Relaxed structures from a DFT study of these cases:
- (1-ethyl-1,4-cyclohexadiene)(ethylbenzene)ruthenium adsorbed on bare amorphous HfO2
- the reaction Ru(PhEt)(Et-chd) → Ru(PhEt)* + Et-chd (Ru(PhEt)(Et-chd) = (1-ethyl-1,4-cyclohexadiene)(ethylbenzene)ruthenium) on bare amorphous HfO2

They can include metastable forms and reference structures, such as a clean host or a free molecule. Learned potentials proposed many of the starting structures, and made any amorphous part.

A slab (C16H28Hf28O59Ru), relaxed in r2SCAN+rVV10 with the first 49 atoms held:
132
Lattice="11.0452 0 0 -0.3012 10.8186 0 0 0 35" pbc="T T F"
H 3.936 6.808 6
O 4.146 7.474 6.655
H 0.503 1.544 7.021
H 2.618 3.776 7.006
O 1.034 0.885 7.479
O 1.971 3.436 7.627
H 6.892 8.544 7.691
O 1.544 9.102 7.87
O 9.528 8.735 8.066
Hf 3.057 7.979 8.209
H 4.377 10.627 8.22
O 2.018 6.307 8.3
O 4.565 9.685 8.312
O 6.901 8.256 8.61
Hf -0.088 9.996 8.558
O 10.165 4.413 8.75
Hf 2.333 1.742 8.914
O 4.261 1.958 8.916
Hf 1.026 4.792 8.981
H 6.879 6.044 8.958
O 9.872 0.572 9.287
O 6.962 5.309 9.578
O 7.57 2.533 9.751
Hf 8.725 8.243 9.782
O 1.72 0.124 9.932
Hf 5.617 9.168 10.042
O 1.548 3.061 10.13
Hf 8.717 4.309 10.109
O 3.958 7.954 10.117
Hf 5.618 2.347 10.356
O 9.403 6.454 10.39
O 10.53 9.066 10.431
O 5.564 0.263 10.567
Hf 8.797 1.012 10.78
O 7.66 9.826 10.836
O 0.983 5.385 10.872
O 5.046 4.194 10.951
O 6.887 7.56 10.973
O 9.74 2.813 11.216
Hf 6.206 5.764 11.69
O 1.466 8.172 11.661
Hf 0.732 10.249 11.7
Hf -0.152 6.857 11.828
Hf 0.517 3.438 11.92
O 7.726 4.499 11.956
O 4.279 2.08 12.061
O 6.846 1.814 12.203
Hf 3.387 7.977 12.179
O 5.192 9.052 12.168
O 9.94 0.185 12.287
O 4.155 6.131 12.331
O 0.995 1.495 12.376
O 2.824 10.18 12.511
Hf 5.113 0.284 12.632
O 10.301 5.059 12.595
Hf 3.992 3.96 12.732
Hf 7.378 8.722 12.749
O 9.418 8.081 12.842
O 2.02 4.146 13.162
O 6.759 6.894 13.415
Hf 7.421 3.1 13.645
O 5.737 4.434 13.641
O 6.665 10.441 13.578
O 0.464 9.939 13.747
O 0.498 6.823 13.947
Hf 10.735 1.04 14.02
O -0.082 3.126 14.152
O 3.046 8.121 14.288
O 8.743 1.66 14.412
O 4.445 0.289 14.503
O 3.782 2.935 14.564
Hf 10.35 5.134 14.578
O 8.372 4.702 14.692
Hf 10.246 8.577 14.786
O 7.917 8.666 14.947
Hf 2.309 10.15 14.876
Hf 1.897 3.292 15.02
O 1.517 1.269 15.129
O 6.286 2.482 15.203
Hf 7.558 6.522 15.2
Hf 7.631 10.778 15.273
Hf 2.008 6.804 15.428
O 9.665 10.453 15.448
O 3.389 5.308 15.477
O 9.567 6.779 15.649
Hf 5.063 4.175 15.785
O 0.88 4.916 15.814
O 0.974 8.604 15.858
Hf 4.906 1.077 16.302
O 6.267 5.709 16.358
O 6.617 0.134 16.698
O 3.091 10.627 16.666
O 4.487 2.861 17.147
H 2.96 8.295 17.242
H 0.677 6.921 17.447
H 9.815 8.928 17.753
C 2.836 7.398 17.855
C 1.587 6.665 17.989
H 0.704 10.194 17.963
H 4.38 5.822 18.122
H 2.285 4.577 18.278
H 8.054 7.315 18.419
C 4.026 6.767 18.557
H 4.866 7.461 18.551
C 1.668 5.36 18.75
H 9.642 6.636 18.803
C 9.575 8.802 18.813
H 0.666 4.953 18.897
C 8.942 7.437 19.045
H 8.849 9.591 19.047
C 0.811 9.873 18.992
H 3.026 0.035 19.208
Ru 1.786 7.996 19.608
C -0.212 9.084 19.591
C 1.986 10.241 19.707
C 3.434 6.621 19.943
C 2.226 5.897 20.059
H 8.618 7.306 20.078
H 1.901 3.222 20.647
H 4.044 6.807 20.821
C 0.021 8.563 20.882
C 2.189 9.752 21.004
H 3.366 3.794 21.439
H 0.688 5.295 21.414
C 1.782 5.277 21.353
H 10.34 7.912 21.352
C 2.275 3.833 21.471
H 3.096 9.986 21.546
C 1.238 8.856 21.561
H 2.159 5.87 22.192
H 1.941 3.376 22.404
H 1.425 8.411 22.53

A slab (C16H28Hf28O59Ru), relaxed in r2SCAN+rVV10 with the first 49 atoms held:
132
Lattice="11.0452 0 0 -0.3012 10.8186 0 0 0 35" pbc="T T F"
H 3.936 6.808 6
O 4.146 7.474 6.655
H 0.503 1.544 7.021
H 2.618 3.776 7.006
O 1.034 0.885 7.479
O 1.971 3.436 7.627
H 6.892 8.544 7.691
O 1.544 9.102 7.87
O 9.528 8.735 8.066
Hf 3.057 7.979 8.209
H 4.377 10.627 8.22
O 2.018 6.307 8.3
O 4.565 9.685 8.312
O 6.901 8.256 8.61
Hf -0.088 9.996 8.558
O 10.165 4.413 8.75
Hf 2.333 1.742 8.914
O 4.261 1.958 8.916
Hf 1.026 4.792 8.981
H 6.879 6.044 8.958
O 9.872 0.572 9.287
O 6.962 5.309 9.578
O 7.57 2.533 9.751
Hf 8.725 8.243 9.782
O 1.72 0.124 9.932
Hf 5.617 9.168 10.042
O 1.548 3.061 10.13
Hf 8.717 4.309 10.109
O 3.958 7.954 10.117
Hf 5.618 2.347 10.356
O 9.403 6.454 10.39
O 10.53 9.066 10.431
O 5.564 0.263 10.567
Hf 8.797 1.012 10.78
O 7.66 9.826 10.836
O 0.983 5.385 10.872
O 5.046 4.194 10.951
O 6.887 7.56 10.973
O 9.74 2.813 11.216
Hf 6.206 5.764 11.69
O 1.466 8.172 11.661
Hf 0.732 10.249 11.7
Hf -0.152 6.857 11.828
Hf 0.517 3.438 11.92
O 7.726 4.499 11.956
O 4.279 2.08 12.061
O 6.846 1.814 12.203
Hf 3.387 7.977 12.179
O 5.192 9.052 12.168
O 9.941 0.184 12.289
O 4.154 6.131 12.331
O 0.992 1.495 12.375
O 2.822 10.182 12.51
Hf 5.114 0.284 12.632
O 10.303 5.058 12.597
Hf 3.993 3.96 12.734
Hf 7.38 8.723 12.75
O 9.421 8.078 12.849
O 2.019 4.146 13.163
O 6.755 6.895 13.412
Hf 7.421 3.098 13.646
O 5.739 4.434 13.641
O 6.665 10.442 13.577
O 0.466 9.934 13.753
O 0.509 6.817 13.942
Hf 10.737 1.04 14.023
O -0.077 3.129 14.163
O 3.051 8.123 14.285
O 8.744 1.66 14.412
O 4.442 0.289 14.504
O 3.784 2.927 14.563
Hf 10.353 5.131 14.58
O 8.377 4.698 14.686
Hf 10.246 8.578 14.799
O 7.913 8.664 14.946
Hf 2.309 10.164 14.876
Hf 1.904 3.304 15.024
O 1.526 1.274 15.121
O 6.286 2.481 15.205
Hf 7.56 6.517 15.191
Hf 7.63 10.776 15.274
Hf 2.009 6.808 15.406
O 9.663 10.451 15.445
O 3.381 5.291 15.453
O 9.564 6.776 15.645
Hf 5.06 4.174 15.787
O 0.88 4.934 15.829
O 0.974 8.572 15.87
Hf 4.905 1.078 16.305
O 6.279 5.696 16.352
O 6.609 0.124 16.693
O 3.087 10.633 16.664
O 4.487 2.861 17.149
H 2.834 8.683 17.424
H 0.893 7.117 17.836
C 3.013 7.678 17.795
H 5.163 7.964 17.898
C 1.902 6.78 18.047
H 10.377 5.539 18.055
C 4.344 7.294 18.128
H 1.074 3.771 18.296
C 2.129 5.552 18.722
C 4.557 6.1 18.829
H 1.793 10.169 18.834
C 1.023 4.585 19.033
C 10.668 5.176 19.043
C 3.452 5.259 19.149
H 5.556 5.815 19.132
H 9.939 4.424 19.349
H 0.322 9.324 19.297
H 0.366 0.958 19.637
H 3.627 4.347 19.708
H 10.608 6.013 19.744
C 1.166 9.903 19.69
Ru 2.968 7.275 19.929
H 1.245 4.118 19.997
H 3.879 9.917 20.204
C 0.939 0.361 20.351
H 1.765 0.973 20.72
C 1.945 9.062 20.664
C 3.336 9.218 20.835
H 0.287 0.133 21.197
H 0.199 8.112 21.489
C 1.224 8.341 21.791
C 2.059 7.08 21.857
C 3.46 7.246 22.016
H 5.057 8.692 22.017
H 1.588 6.129 22.085
C 3.969 8.669 22.096
H 4.077 6.425 22.367
H 1.172 8.91 22.735
H 3.69 9.208 23.017

A slab (C16H28Hf28O59Ru), relaxed in r2SCAN+rVV10 with the first 49 atoms held:
132
Lattice="11.0452 0 0 -0.3012 10.8186 0 0 0 35" pbc="T T F"
H 3.936 6.808 6
O 4.146 7.474 6.655
H 0.503 1.544 7.021
H 2.618 3.776 7.006
O 1.034 0.885 7.479
O 1.971 3.436 7.627
H 6.892 8.544 7.691
O 1.544 9.102 7.87
O 9.528 8.735 8.066
Hf 3.057 7.979 8.209
H 4.377 10.627 8.22
O 2.018 6.307 8.3
O 4.565 9.685 8.312
O 6.901 8.256 8.61
Hf -0.088 9.996 8.558
O 10.165 4.413 8.75
Hf 2.333 1.742 8.914
O 4.261 1.958 8.916
Hf 1.026 4.792 8.981
H 6.879 6.044 8.958
O 9.872 0.572 9.287
O 6.962 5.309 9.578
O 7.57 2.533 9.751
Hf 8.725 8.243 9.782
O 1.72 0.124 9.932
Hf 5.617 9.168 10.042
O 1.548 3.061 10.13
Hf 8.717 4.309 10.109
O 3.958 7.954 10.117
Hf 5.618 2.347 10.356
O 9.403 6.454 10.39
O 10.53 9.066 10.431
O 5.564 0.263 10.567
Hf 8.797 1.012 10.78
O 7.66 9.826 10.836
O 0.983 5.385 10.872
O 5.046 4.194 10.951
O 6.887 7.56 10.973
O 9.74 2.813 11.216
Hf 6.206 5.764 11.69
O 1.466 8.172 11.661
Hf 0.732 10.249 11.7
Hf -0.152 6.857 11.828
Hf 0.517 3.438 11.92
O 7.726 4.499 11.956
O 4.279 2.08 12.061
O 6.846 1.814 12.203
Hf 3.387 7.977 12.179
O 5.192 9.052 12.168
O 9.933 0.159 12.288
O 4.127 6.119 12.345
O 0.974 1.482 12.354
O 2.832 10.203 12.491
Hf 5.107 0.277 12.628
O 10.304 5.052 12.603
Hf 3.976 3.952 12.747
Hf 7.38 8.717 12.751
O 9.417 8.073 12.856
O 2.008 4.132 13.202
O 6.741 6.899 13.418
O 6.658 10.428 13.589
Hf 7.408 3.097 13.65
O 5.721 4.442 13.655
O 0.484 9.889 13.764
O 0.499 6.837 13.892
Hf 10.723 1.012 13.994
O -0.087 3.103 14.158
O 3.075 8.176 14.246
O 8.739 1.642 14.41
O 4.451 0.344 14.508
Hf 10.355 5.111 14.584
O 3.737 3.035 14.658
O 8.371 4.698 14.659
Hf 10.263 8.553 14.8
O 7.939 8.656 14.949
Hf 2.354 10.194 14.898
O 1.542 1.207 15.036
Hf 1.832 3.228 15.103
O 6.281 2.495 15.199
Hf 7.579 6.517 15.194
Hf 2.019 6.822 15.291
Hf 7.639 10.757 15.275
O 9.683 10.432 15.442
O 9.58 6.757 15.629
O 0.959 5.003 15.742
O 3.52 5.536 15.697
Hf 5.071 4.254 15.836
O 1.028 8.464 15.94
Hf 4.952 1.135 16.319
O 6.367 5.696 16.419
H 10.659 1.45 16.632
O 6.643 0.154 16.7
O 3.087 10.728 16.671
H 8.8 3.14 16.799
C 10.819 2.379 17.161
O 4.595 2.907 17.197
C 9.752 3.32 17.286
H 1.839 1.853 17.647
C 1.069 2.617 17.745
H 10.368 10.358 17.872
C 9.922 4.403 18.166
H 9.107 5.095 18.341
H -0.095 8.07 18.613
H 8.505 0.519 18.709
C 1.221 3.694 18.662
H 3.233 4.348 18.694
C 0.103 4.554 18.877
C 10.728 10.207 18.894
H 0.763 10.383 18.87
H 3.305 1.914 19.299
Ru 10.436 2.506 19.276
H 9.387 8.544 19.305
C 10.46 8.756 19.308
C 2.507 3.932 19.4
C 9.054 0.835 19.593
H 0.199 5.36 19.595
C 10.362 0.37 19.818
C 3.106 2.686 20.041
H 2.327 4.695 20.162
H -0.208 8.553 20.313
H 7.404 1.971 20.378
H 4.056 2.929 20.52
C 8.319 1.499 20.739
H 2.428 2.276 20.791
C 9.348 2.543 21.117
H 0.931 0.363 21.24
C 10.908 0.589 21.218
C 10.669 2.077 21.36
H 9.029 3.511 21.487
H 8.041 0.81 21.554
H 0.323 2.686 21.925
H 10.12 10.787 21.99

A slab (C16H28Hf28O59Ru), relaxed in r2SCAN+rVV10 with the first 49 atoms held:
132
Lattice="11.0452 0 0 -0.3012 10.8186 0 0 0 35" pbc="T T F"
H 3.936 6.808 6
O 4.146 7.474 6.655
H 0.503 1.544 7.021
H 2.618 3.776 7.006
O 1.034 0.885 7.479
O 1.971 3.436 7.627
H 6.892 8.544 7.691
O 1.544 9.102 7.87
O 9.528 8.735 8.066
Hf 3.057 7.979 8.209
H 4.377 10.627 8.22
O 2.018 6.307 8.3
O 4.565 9.685 8.312
O 6.901 8.256 8.61
Hf -0.088 9.996 8.558
O 10.165 4.413 8.75
Hf 2.333 1.742 8.914
O 4.261 1.958 8.916
Hf 1.026 4.792 8.981
H 6.879 6.044 8.958
O 9.872 0.572 9.287
O 6.962 5.309 9.578
O 7.57 2.533 9.751
Hf 8.725 8.243 9.782
O 1.72 0.124 9.932
Hf 5.617 9.168 10.042
O 1.548 3.061 10.13
Hf 8.717 4.309 10.109
O 3.958 7.954 10.117
Hf 5.618 2.347 10.356
O 9.403 6.454 10.39
O 10.53 9.066 10.431
O 5.564 0.263 10.567
Hf 8.797 1.012 10.78
O 7.66 9.826 10.836
O 0.983 5.385 10.872
O 5.046 4.194 10.951
O 6.887 7.56 10.973
O 9.74 2.813 11.216
Hf 6.206 5.764 11.69
O 1.466 8.172 11.661
Hf 0.732 10.249 11.7
Hf -0.152 6.857 11.828
Hf 0.517 3.438 11.92
O 7.726 4.499 11.956
O 4.279 2.08 12.061
O 6.846 1.814 12.203
Hf 3.387 7.977 12.179
O 5.192 9.052 12.168
O 9.947 0.177 12.287
O 4.139 6.123 12.339
O 0.988 1.498 12.367
O 2.827 10.187 12.489
Hf 5.114 0.28 12.627
O 10.29 5.047 12.59
Hf 3.975 3.951 12.737
O 9.427 8.085 12.844
Hf 7.382 8.722 12.754
O 2.001 4.158 13.202
O 6.763 6.893 13.43
O 5.714 4.431 13.642
O 6.662 10.442 13.585
Hf 7.403 3.1 13.652
O 0.483 9.903 13.769
O 0.493 6.82 13.889
Hf 10.742 1.035 14.014
O 10.957 3.122 14.199
O 3.063 8.132 14.259
O 8.743 1.665 14.412
O 4.433 0.3 14.496
O 3.751 2.954 14.598
Hf 10.307 5.117 14.57
O 8.333 4.7 14.717
Hf 10.234 8.571 14.8
O 7.941 8.683 14.918
Hf 2.331 10.177 14.892
O 1.538 1.256 15.076
Hf 1.871 3.307 15.089
O 6.268 2.476 15.192
Hf 7.538 6.543 15.238
Hf 1.963 6.803 15.286
Hf 7.642 10.782 15.276
O 9.685 10.461 15.428
O 3.35 5.311 15.593
O 9.554 6.77 15.596
Hf 5.043 4.186 15.809
O 0.843 4.998 15.813
O 1.013 8.464 15.924
Hf 4.911 1.091 16.3
O 6.221 5.72 16.363
O 6.602 0.129 16.671
O 3.079 10.664 16.666
H 0.4 2.946 17.239
O 4.549 2.86 17.184
H 7.402 8.48 17.329
H 9.874 9.044 17.345
H 0.562 0.484 17.389
H 2.153 2.469 17.449
H 9.195 1.59 17.495
C 1.148 2.491 17.901
H 7.96 6.965 18.105
C 7.982 8.073 18.166
C 9.36 8.684 18.231
C 0.726 1.073 18.293
H 5.29 7.195 18.396
C 9.255 1.368 18.558
H 5.692 9.664 18.683
H 1.541 0.587 18.832
H 1.228 3.157 18.762
H 7.127 1.52 18.88
C 10.529 1.079 19.14
C 8.093 1.355 19.341
C 5.067 7.71 19.334
H 4.005 7.968 19.334
C 10.115 8.45 19.406
H 0.145 8.594 19.399
C 7.397 8.644 19.449
C 5.93 8.966 19.49
Ru 8.895 10.206 19.664
H 5.248 7.004 20.148
H 9.312 6.556 20.229
H 5.695 9.466 20.436
C 9.449 7.622 20.484
C 10.614 0.913 20.554
C 8.163 8.411 20.619
C 8.183 1.038 20.722
H 0.54 0.744 21.005
C 9.455 0.878 21.342
H 7.281 0.964 21.315
H 10.024 7.668 21.41
H 7.697 8.531 21.593
H 9.522 0.695 22.406

A slab (C16H28Hf28O59Ru), relaxed in r2SCAN+rVV10 with the first 49 atoms held:
132
Lattice="11.0452 0 0 -0.3012 10.8186 0 0 0 35" pbc="T T F"
H 3.936 6.808 6
O 4.146 7.474 6.655
H 0.503 1.544 7.021
H 2.618 3.776 7.006
O 1.034 0.885 7.479
O 1.971 3.436 7.627
H 6.892 8.544 7.691
O 1.544 9.102 7.87
O 9.528 8.735 8.066
Hf 3.057 7.979 8.209
H 4.377 10.627 8.22
O 2.018 6.307 8.3
O 4.565 9.685 8.312
O 6.901 8.256 8.61
Hf -0.088 9.996 8.558
O 10.165 4.413 8.75
Hf 2.333 1.742 8.914
O 4.261 1.958 8.916
Hf 1.026 4.792 8.981
H 6.879 6.044 8.958
O 9.872 0.572 9.287
O 6.962 5.309 9.578
O 7.57 2.533 9.751
Hf 8.725 8.243 9.782
O 1.72 0.124 9.932
Hf 5.617 9.168 10.042
O 1.548 3.061 10.13
Hf 8.717 4.309 10.109
O 3.958 7.954 10.117
Hf 5.618 2.347 10.356
O 9.403 6.454 10.39
O 10.53 9.066 10.431
O 5.564 0.263 10.567
Hf 8.797 1.012 10.78
O 7.66 9.826 10.836
O 0.983 5.385 10.872
O 5.046 4.194 10.951
O 6.887 7.56 10.973
O 9.74 2.813 11.216
Hf 6.206 5.764 11.69
O 1.466 8.172 11.661
Hf 0.732 10.249 11.7
Hf -0.152 6.857 11.828
Hf 0.517 3.438 11.92
O 7.726 4.499 11.956
O 4.279 2.08 12.061
O 6.846 1.814 12.203
Hf 3.387 7.977 12.179
O 5.192 9.052 12.168
O 9.942 0.185 12.283
O 4.165 6.131 12.331
O 0.986 1.493 12.362
O 2.812 10.189 12.525
Hf 5.132 0.288 12.633
O 10.319 5.063 12.615
Hf 4.007 3.952 12.747
Hf 7.388 8.719 12.75
O 9.411 8.087 12.85
O 2.037 4.115 13.147
O 6.761 6.891 13.414
Hf 7.454 3.108 13.634
O 5.757 4.422 13.642
O 6.685 10.448 13.569
O 0.465 9.919 13.747
Hf 10.739 1.048 14.012
O 0.469 6.871 13.969
O -0.07 3.14 14.173
O 3.048 8.116 14.26
O 8.748 1.662 14.412
O 4.47 0.202 14.51
O 3.807 2.847 14.577
Hf 10.378 5.169 14.607
O 8.384 4.714 14.696
Hf 10.261 8.553 14.809
Hf 2.294 10.143 14.821
Hf 1.918 3.313 15.013
O 7.907 8.664 14.955
O 1.533 1.266 15.072
O 6.307 2.481 15.194
Hf 7.554 6.527 15.202
O 3.378 5.204 15.332
Hf 7.631 10.774 15.273
O 9.665 10.449 15.423
Hf 2.105 6.839 15.486
O 9.55 6.787 15.678
Hf 5.084 4.168 15.759
O 0.913 4.954 15.84
O 1.019 8.618 15.918
Hf 4.906 1.129 16.25
O 6.222 5.74 16.344
O 6.577 0.141 16.671
O 3.03 10.704 16.651
H 0.325 0.357 17.047
H 4.206 6.707 16.951
O 4.521 2.887 17.15
C 3.404 7.268 17.436
H 1.912 2.18 17.605
H 4.836 8.879 17.674
H 10.106 8.939 17.743
H 2.118 5.528 17.874
C 0.712 0.442 18.053
C 3.952 8.425 18.117
C 2.41 6.528 18.184
H 8.402 10.734 18.367
C 1.459 1.692 18.476
Ru 2.032 9.945 18.469
H 7.817 9.105 18.723
C 9.991 9.3 18.77
H 0.862 2.449 19.011
C 8.578 9.847 18.98
C -0.005 10.338 19.045
C 2.542 1.054 19.312
C 1.824 7.078 19.284
H 3.538 1.485 19.351
H 10.153 8.433 19.418
C 3.637 8.773 19.427
H 5.308 10.062 19.684
H 1.01 6.564 19.784
C 2.325 8.313 19.863
H 8.418 10.138 20.021
H 6.042 7.724 20.209
C 2.084 0.157 20.31
C 4.678 9.412 20.302
C 0.299 10.757 20.467
H 0.039 0.819 20.819
H 2.045 8.49 20.897
C 5.548 8.339 20.964
H 4.233 10.038 21.077
H 2.441 10.7 21.123
H 0.103 9.937 21.162
H 4.94 7.677 21.584
H 6.315 8.79 21.595

A slab (C16H28Hf28O59Ru), relaxed in r2SCAN+rVV10 with the first 49 atoms held:
132
Lattice="11.0452 0 0 -0.3012 10.8186 0 0 0 35" pbc="T T F"
H 3.936 6.808 6
O 4.146 7.474 6.655
H 0.503 1.544 7.021
H 2.618 3.776 7.006
O 1.034 0.885 7.479
O 1.971 3.436 7.627
H 6.892 8.544 7.691
O 1.544 9.102 7.87
O 9.528 8.735 8.066
Hf 3.057 7.979 8.209
H 4.377 10.627 8.22
O 2.018 6.307 8.3
O 4.565 9.685 8.312
O 6.901 8.256 8.61
Hf -0.088 9.996 8.558
O 10.165 4.413 8.75
Hf 2.333 1.742 8.914
O 4.261 1.958 8.916
Hf 1.026 4.792 8.981
H 6.879 6.044 8.958
O 9.872 0.572 9.287
O 6.962 5.309 9.578
O 7.57 2.533 9.751
Hf 8.725 8.243 9.782
O 1.72 0.124 9.932
Hf 5.617 9.168 10.042
O 1.548 3.061 10.13
Hf 8.717 4.309 10.109
O 3.958 7.954 10.117
Hf 5.618 2.347 10.356
O 9.403 6.454 10.39
O 10.53 9.066 10.431
O 5.564 0.263 10.567
Hf 8.797 1.012 10.78
O 7.66 9.826 10.836
O 0.983 5.385 10.872
O 5.046 4.194 10.951
O 6.887 7.56 10.973
O 9.74 2.813 11.216
Hf 6.206 5.764 11.69
O 1.466 8.172 11.661
Hf 0.732 10.249 11.7
Hf -0.152 6.857 11.828
Hf 0.517 3.438 11.92
O 7.726 4.499 11.956
O 4.279 2.08 12.061
O 6.846 1.814 12.203
Hf 3.387 7.977 12.179
O 5.192 9.052 12.168
O 9.926 0.151 12.291
O 0.964 1.478 12.354
O 4.124 6.118 12.35
O 2.831 10.206 12.507
Hf 5.128 0.282 12.627
O 10.298 5.048 12.589
Hf 3.971 3.949 12.757
Hf 7.383 8.713 12.752
O 9.413 8.067 12.855
O 2.003 4.121 13.201
O 6.746 6.896 13.419
O 6.663 10.423 13.594
Hf 7.406 3.098 13.659
O 5.717 4.442 13.666
O 0.479 9.876 13.757
O 0.5 6.84 13.883
Hf 10.714 1.003 13.995
O 10.943 3.098 14.175
O 3.074 8.179 14.243
O 8.734 1.634 14.411
O 4.459 0.374 14.495
Hf 10.362 5.117 14.562
O 3.72 3.057 14.694
O 8.384 4.685 14.673
Hf 10.264 8.551 14.799
Hf 2.371 10.198 14.856
O 1.53 1.18 15.023
O 7.945 8.653 14.953
Hf 1.806 3.193 15.134
O 6.272 2.486 15.192
Hf 7.585 6.509 15.194
Hf 2.027 6.821 15.292
Hf 7.646 10.755 15.28
O 9.689 10.431 15.46
O 9.587 6.753 15.625
O 0.964 5.006 15.72
O 3.54 5.582 15.745
Hf 5.064 4.267 15.859
O 1.025 8.454 15.947
Hf 4.97 1.146 16.318
O 6.373 5.703 16.423
H 10.702 1.822 16.598
O 3.104 10.717 16.639
O 6.65 0.149 16.711
O 4.642 2.908 17.227
H 2.145 2.009 17.333
C -0.02 2.548 17.335
H 10.216 4.629 17.352
H 9.044 3.324 17.636
C 1.38 2.717 17.668
C 10.078 3.632 17.807
H 0.698 9.833 17.932
H 1.661 4.884 18.054
H 9.288 10.161 18.234
C 1.73 3.906 18.555
H 2.856 9.868 18.734
C 0.322 10.288 18.842
H 2.75 3.791 18.924
C 9.972 10.475 19.014
H 3.738 1.437 19.23
Ru 0.3 1.639 19.212
C 10.415 3.587 19.285
C 0.725 3.716 19.674
C 2.703 10.28 19.731
H 4.994 0.305 19.764
C 3.964 0.63 19.93
C 1.249 10.635 19.875
H 9.626 3.711 20.02
C 9.788 0.326 20.147
H 8.731 0.53 20.256
H 2.044 6.008 20.488
H 2.929 9.488 20.456
H 3.911 1.047 20.938
H 0.337 6.154 20.909
C 1.054 0.469 21.017
C 10.719 0.788 21.121
C 1.112 4.129 21.066
C 1.27 5.649 21.169
H 2.054 3.645 21.342
H 1.734 0.782 21.8
H 0.353 3.786 21.777
H 10.363 1.352 21.975
H 1.55 5.949 22.18

A slab (C8H16Hf28O59Ru), relaxed in r2SCAN+rVV10 with the first 49 atoms held:
112
Lattice="11.0452 0 0 -0.3012 10.8186 0 0 0 35" pbc="T T F"
H 3.936 6.808 6
O 4.146 7.474 6.655
H 0.503 1.544 7.021
H 2.618 3.776 7.006
O 1.034 0.885 7.479
O 1.971 3.436 7.627
H 6.892 8.544 7.691
O 1.544 9.102 7.87
O 9.528 8.735 8.066
Hf 3.057 7.979 8.209
H 4.377 10.627 8.22
O 2.018 6.307 8.3
O 4.565 9.685 8.312
O 6.901 8.256 8.61
Hf -0.088 9.996 8.558
O 10.165 4.413 8.75
Hf 2.333 1.742 8.914
O 4.261 1.958 8.916
Hf 1.026 4.792 8.981
H 6.879 6.044 8.958
O 9.872 0.572 9.287
O 6.962 5.309 9.578
O 7.57 2.533 9.751
Hf 8.725 8.243 9.782
O 1.72 0.124 9.932
Hf 5.617 9.168 10.042
O 1.548 3.061 10.13
Hf 8.717 4.309 10.109
O 3.958 7.954 10.117
Hf 5.618 2.347 10.356
O 9.403 6.454 10.39
O 10.53 9.066 10.431
O 5.564 0.263 10.567
Hf 8.797 1.012 10.78
O 7.66 9.826 10.836
O 0.983 5.385 10.872
O 5.046 4.194 10.951
O 6.887 7.56 10.973
O 9.74 2.813 11.216
Hf 6.206 5.764 11.69
O 1.466 8.172 11.661
Hf 0.732 10.249 11.7
Hf -0.152 6.857 11.828
Hf 0.517 3.438 11.92
O 7.726 4.499 11.956
O 4.279 2.08 12.061
O 6.846 1.814 12.203
Hf 3.387 7.977 12.179
O 5.192 9.052 12.168
O 9.954 0.198 12.284
O 4.165 6.127 12.342
O 1.005 1.5 12.384
O 2.816 10.191 12.53
Hf 5.135 0.295 12.637
O 10.322 5.059 12.617
Hf 3.991 3.96 12.737
O 9.396 8.088 12.825
Hf 7.376 8.712 12.755
O 2.021 4.161 13.171
O 6.745 6.885 13.422
Hf 7.434 3.093 13.647
O 6.666 10.446 13.58
O 5.745 4.403 13.668
O 0.456 9.919 13.742
Hf 10.755 1.044 14.032
O 0.442 6.882 13.975
O -0.06 3.135 14.186
O 3.02 8.118 14.205
O 8.761 1.668 14.403
O 4.425 0.281 14.514
O 3.779 2.927 14.545
Hf 10.378 5.17 14.612
O 8.385 4.697 14.687
Hf 10.213 8.547 14.798
Hf 2.299 10.105 14.787
O 7.915 8.662 14.936
Hf 1.904 3.308 15.035
O 1.555 1.257 15.133
O 6.294 2.384 15.198
Hf 7.531 6.485 15.21
Hf 7.64 10.788 15.268
O 9.657 10.454 15.432
O 3.417 5.242 15.544
Hf 2.134 6.814 15.452
O 9.521 6.776 15.68
Hf 5.077 4.08 15.794
O 0.9 4.949 15.865
O 0.935 8.657 15.908
Hf 4.916 0.963 16.328
O 6.255 5.637 16.373
O 6.628 0.069 16.72
O 3.114 10.392 16.668
O 4.483 2.739 17.14
Ru 2.441 8.473 17.438
H 2.085 5.662 18.181
H 4.492 6.558 18.158
C 2.33 6.657 18.54
C 3.67 7.139 18.561
H 0.27 7.257 18.855
H 4.874 8.89 18.927
C 1.305 7.562 18.974
C 3.883 8.461 19.036
H 4.028 0.297 19.783
C 1.61 8.7 19.812
C 2.9 9.167 19.837
H 0.816 9.222 20.334
C 3.299 10.433 20.528
H 2.71 0.108 20.924
H 5.223 9.728 21.258
C 4.319 10.201 21.644
H 4.907 0.327 22.107
H 3.906 9.551 22.417
